Crystal	Symmetry	Case	Theory	Remark	Result
free-standing 1T-SnS2 monolayer with Bi at the S site	-	-	rev-vdW-DF2	the same atoms are lower as another defect; such values missed their lab check	double donor level (+2/+1) above E_v -0.57 eV; double donor level (+2/+1) below E_c 2.05 eV; (+2/+1) transition level referenced to vacuum -7.51 eV
Al7 In1 N8	Cm	K on the In site, alloy with ordered site occupancies	DD-RSH-CAM	-	double acceptor level (−1/−2) above E_v 3.00 eV; double acceptor level (−1/−2) below E_c 2.23 eV